First-principles data

With PBEsol+D3(BJ), we obtain for AuZn2Ga2 (Ccc2) (on the lattice of AuZn2Sn2) (remark: doubtful: a control may not isolate what it is meant to, or may not be quite as described) a density of states within about 0.2 eV of the Fermi energy of 0.463 states/eV per atom.
With DFT (LDA), we obtain for ordered Mg₀.₅Zn₀.₅O (No. 65) (initial space group Cmmm, variant 1) an atomic volume of 12.0 Å³/atom.
Calculations on HfNbTi₂Si₄ (No. 47) with PET-OMat-S (machine-learned potential) (remark: without LO-TO splitting) yield a maximum zone-center phonon frequency (no LO-TO splitting) of 376 1/cm.
With GW (G₀W₀@PBEsol), we obtain for marcasite FeS₂ (remark: doubtful: the step to a band edge, which was taken from another method's bands, may not hold here) a calculated energy band gap of 0.66 eV.